Computed values

According to r2SCAN+rVV10, a surface Co atom (bonded to 9 Co, and to C of the adsorbate; level with the adsorbate-free surface's top heavy atom; one of 8 alike) beside the adsorbed product of the step AlMe* → Al* + Me* (earlier: AlMe3 monomer dissociates at its bond to Me, then the fragment gives Me to the face) on bare Co(0001) (coverage 1.19 per nm²) (remark: the product may have lower forms) has a shortest bond length Co-Co of 2.42 Å, a longest bond length Co-Co of 2.51 Å and a bond length Co-C (to the adsorbate) of 2.18 Å.